Simulation summary

HISS run on NbTiZr2N4 (P-6m2) finished: DOS within ~0.4 eV of E_F = 0.295 states/eV per atom
GGA-PBEsol run on Sn2NbS6, nanosheet finished: vacuum work function = 6.09 eV
GGA-PBEsol run on Ti6TaCo5 (Immm), (001) surface, 6.3 Å film finished: average nearest-neighbor distance = 2.488 Å, slab thickness between the outermost nuclei = 4.326 Å, minimum interatomic distance = 2.373 Å
GGA-PBEsol run on AlZn2AgAu4 (R-3m), neutral aluminum antisite on the silver site, 32-atom cell finished: DOS within ~0.4 eV of E_F = 0.259 states/eV per atom
r2SCAN+rVV10 run on Al4NiRh5 (P4/mmm), (110) surface plane, 8.4 Å film finished: vacuum work function = 4.87 eV
r²SCAN run on SnNiAuIn (P3m1), neutral tin self-interstitial, 36-atom cell finished: DOS within ~0.4 eV of E_F = 0.419 states/eV per atom
r²SCAN run on In7Mg (Fm-3m), cadmium incorporated on the magnesium sublattice, 1 in 4 (remark: doubtful) finished: DOS within ~0.4 eV of E_F = 0.491 states/eV per atom
rev-vdW-DF2 run on PtLaGe3 (P2/m), (100) surface plane, 12.7 Å film finished: vacuum work function = 3.93 eV
HSE run on Cu2NiCo (R-3m), (11-20) surface plane, 7.4 Å film (remark: doubtful: the cells may be in different spin or electronic states, so their differences needn't come from the stated change) finished: net spin moment = 0.72 μ_B/atom
r2SCAN+SOC run on ZnAu4PdMg2 (P4/mmm), neutral palladium antisite on the gold site, 32-atom cell, from the pure elements (remark: doubtful: it includes the strain energy of another functional's geometry) finished: defect formation enthalpy ΔH_f = -0.28 eV
optB88-vdW run on PtIr (R-3m), (10-11) surface plane, 7.1 Å film (remark: doubtful: it includes the strain energy of another functional's geometry) finished: surface energy = 2.56 J/m²
r2SCAN+D4 run on ZnMgS2 (I-42d), (110) surface plane, 3.9 Å film finished: surface energy = 0.60 J/m²
GGA-PBEsol run on CuNiMg2 (Fm-3m) finished: elastic modulus C44 = 71.15 GPa, Poisson's ratio (Voigt–Reuss–Hill average) = 0.308
HSE run on SrLu2O4 (Fddd) finished: calculated largest spacing between adjacent energy levels near the Fermi level = 4.923 eV, calculated HOMO-LUMO energy gap ΔE_HL = 4.923 eV
HSE run on PtMn3Nb2 (R-3m), neutral manganese antisite on the platinum site, 24-atom cell finished: DOS within ~0.4 eV of E_F = 0.591 states/eV per atom, spin polarization near the Fermi level = 6.00 %, largest local spin magnetic moment μ_spin = 3.439 μB
r2SCAN+SOC run on AgPt4 (R-3m), (10-11) surface plane, 9.5 Å film finished: calculated band gap = 0.00 eV
rMS-RPBEl run on Fe2P (Pnma), (001) surface, 12.9 Å film (remark: doubtful: it includes the strain energy of another functional's geometry) finished: surface energy = 1.78 J/m²
AM05 run on InAlMg6Sr (P4mm) finished: DOS within ~0.4 eV of E_F = 0.422 states/eV per atom
GGA-PBEsol run on PtCo6Ir (P-6m2), neutral cobalt vacancy defect (site 1 of 2), 24-atom cell finished: DOS within ~0.4 eV of E_F = 1.181 states/eV per atom, spin polarization near the Fermi level = -21.19 %, M_tot per cell = 30.82 μB, largest local spin magnetic moment μ_spin = 1.771 μB
r²SCAN run on Ta6V2HfC6 (Immm) finished: V–neighbour distance averaged over the 4 closest atoms = 2.142 Å
HSE run on Mg3BN3 (P63/m), (0001) surface plane, 8.9 Å film finished: ionization energy = 5.52 eV
LDA run on Ba4N2FBr (R-3m), arsenic incorporated on the nitrogen sublattice, 1 in 8 (remark: doubtful: it includes the strain energy of another functional's geometry) finished: substitutional energy = 0.32 eV
GGA-PBEsol run on MoZrHfGe2 (Cmmm) finished: formation energy per atom = -0.72 eV per atom
r²SCAN run on Co6TiSi6 (P6/mmm), (10-11) surface plane, 7.3 Å film (remark: doubtful) finished: average nearest-neighbor distance = 2.306 Å, slab thickness between the outermost nuclei = 5.986 Å, minimum interatomic distance = 2.223 Å